Simulation summary

Compound & Symmetry & Functional & Remark & Result \\
\hline
Y2Pd4InSn3 & P-4m2 & r2SCAN & - & plasma frequency 4.96 eV; vF,rms 6.47 ×10⁵ m/s; λ × ρ0 13.5 ×10⁻¹⁶ Ω m²; ωp,min 4.60 eV; maximum Drude plasma frequency 5.12 eV; resistivity–mean free path product along the best axis 12.4 ×10⁻¹⁶ Ω m² \\
Na4SnO3 & Cc & r2SCAN & - & C44 25.3 GPa; C55 25.8 GPa; C66 27.2 GPa; C15 4.2 GPa; C25 -0.5 GPa; C35 8.3 GPa \\
K2LiBP2O8 & P21/c & r2SCAN & - & per-atom electron population of the occupied O(2p) states 5.1; mean energy of the filled oxygen 2p states measured from the valence band edge -2.61 eV \\
PtAt2Br2 & Cmmm & r2SCAN+rVV10 & - & dNN(Pt–Br) 2.49 Å; dNN(Pt–At) 2.77 Å \\
Ba2ScGaTe5 & Cmc21 & r2SCAN + SOC & - & hole-band spin splitting 2 meV; valence-band spin-splitting strength αv 0.17 eV Å; magnitude of the conduction-band spin splitting 14 meV; conduction-band spin-splitting coefficient α 0.65 eV Å \\
La3SeS3 & R-3 & r2SCAN+rVV10 & - & G-modulus 32.3 GPa; Young modulus 83.9 GPa; transverse contraction ratio 0.30; mass density 5.11 g/cm³; bulk modulus 69.5 GPa; universal anisotropy factor AU 0.06 \\
Ca2NiRh4Sb3 & P-4m2 & r2SCAN & - & per-atom electron population of the occupied Sb(5p) states 3.6; antimony 5p band centre (filled states only, Fermi level at zero) -4.01 eV \\
Mg2NbPt3Bi3 & Cc & r2SCAN & - & Fermi-level DOS including spin-orbit effects 0.07 per eV per atom \\
Li4Ba3P4 & Immm & HSE06 & - & calculated minimum direct energy gap 0.98 eV; calculated band gap with SOC 0.97 eV \\
Sc6AgTe2 & Pnma & r2SCAN & - & calculated band gap with SOC 0.00 eV \\
CaHf4N6 & Cmcm & r2SCAN shifted to the HSE06 gap & - & static refractive index n(0) 2.81; high-frequency relative permittivity 7.88; n at 589 nm 3.12; birefringence Δn at long wavelengths 0.219; birefringence at a wavelength of 589 nm 0.432; absorption threshold for vertical transitions at α = 1 μm⁻¹ 1.70 eV \\
BaCu3Ti4O12 & Im-3 & r2SCAN & - & C11 404 GPa; C12 127 GPa; C44 108 GPa \\
Ti6Mn5Co & Immm & r2SCAN & - & average Bader charge of Ti 1.15 e; average Bader charge of Mn -1.09 e; average Bader charge of Co -1.46 e \\
LaAu & Pnma & r2SCAN & - & average volume per atom 27.6 A^3/atom \\
Hf3CoGa3 & C2/m & r2SCAN & - & dNN(Co–Ga) 2.35 Å; minimum Ga–Ga interatomic distance 2.50 Å; dNN(Hf–Ga) 2.74 Å; dNN(Hf–Co) 2.76 Å \\
NaNp2F8 & C2/m & r2SCAN+U & - & μ0M 0.58 T; spin polarisation at the Fermi level 100 % \\
Ti3Ni2Pd3 & Immm & r2SCAN & - & Ni-site Vzz -2.17 ×10²¹ V/m²; Ni-site field-gradient asymmetry parameter 0.69; magnitude of e²qQ/h at the Ni site 8.48 MHz; highest Ni NQR frequency 4.57 MHz \\
BaTeSe3 & P21/m & r2SCAN+rVV10 & - & effective mass mn* for electrons 3° away from the a axis 0.21 m0; electron mass parallel to the b-axis 0.38 m0; electron effective mass in a direction tilted 3 degrees from the perpendicular to the ab plane 1.1 m0 \\
Rb2CuCoF6 & Cmmm & r2SCAN+U & - & maximum integrated spin magnetization within an atomic sphere 2.60 Bohr magnetons \\
TbPdTl & P-62m & r2SCAN & - & density of states at the Fermi level 0.77 per eV per atom \\
HfTi2Mn & Immm & r2SCAN & - & CIELAB lightness L* 80; CIELAB red-green coordinate a* 0.00; CIELAB b* -1; CIELAB chroma 1 \\
NbMnNi & Imma & r2SCAN & - & average QTAIM atomic volume of Nb 15.3 Å^3; average QTAIM atomic volume of Mn 12.3 Å^3; average QTAIM atomic volume of Ni 13.4 Å^3 \\
ordered Sr0.75Ca0.25Mg & P4/mmm & r2SCAN & - & imaginary part of the dielectric constant due to interband transitions at 0.5 eV 43; imaginary part of the dielectric constant due to interband transitions at 0.75 eV 16; imaginary part of the dielectric constant due to interband transitions at 1 eV 11; imaginary part of the dielectric constant due to interband transitions at 1.25 eV 9.1; imaginary part of the dielectric constant due to interband transitions at 1.5 eV 8.2; imaginary part of the dielectric constant due to interband transitions at 2 eV 11 \\
Sr4PdIn & C2/c & r2SCAN & - & Sr 4d partial density of states at the Fermi level per eV per Sr atom 0.49; Pd 4d partial density of states at the Fermi level per eV per Pd atom 0.050; In 5s partial density of states at the Fermi level per eV per In atom 0.021; In 5p partial density of states at the Fermi level per eV per In atom 0.86 \\
NaLiTeF6 & P42nm & r2SCAN shifted to the HSE06 gap & - & index of refraction at 589 nm for light polarized perpendicular to the c-axis 1.64; index of refraction for c-polarized light (589 nm) 1.66 \\
BaAtF & P4/nmm & r2SCAN+rVV10 & - & VB1–VB2 splitting 0.00 eV \\
BaSrIr & P21/m & r2SCAN+rVV10 & elastically unstable & mass density 5.78 g/cm³ \\
Y6GeTe2Se3 & C2/m & r2SCAN+rVV10 & - & free-carrier plasma energy without interband screening 3.48 eV; lowest bare plasma energy over all polarisations 3.32 eV; lowest volume plasmon energy Ep 16.18 eV; absorptance averaged over the solar spectrum in the opaque limit 55 %; T_vis of a 10 nm film 58 %; spectral width of the hyperbolic regime 0.00 eV \\
La2W3Si4 & P21/c & r2SCAN & - & reflectance at 450 nm 48 %; reflectance at 550 nm 47 %; reflectance at 633 nm 49 %; reflectance at 650 nm 50 % \\
Cs7SbH2Br2 & Imm2 & r2SCAN+rVV10 shifted to the HSE06 gap & - & static refractive index n(0) 2.08; high-frequency relative permittivity 4.31; n at 589 nm 3.21; birefringence Δn at long wavelengths 0.009; birefringence at a wavelength of 589 nm 1.596; absorption threshold for vertical transitions at α = 1 μm⁻¹ 1.63 eV \\
CuSeO4 & C2221 & r2SCAN+U & - & net spin moment 0.17 Bohr magnetons per atom \\
Ba2Pt2In3Sn & Cm & r2SCAN & - & spectral width of the hyperbolic regime 0.00 eV; mean imaginary part of the interband dielectric function from 800 to 2500 nm 28 \\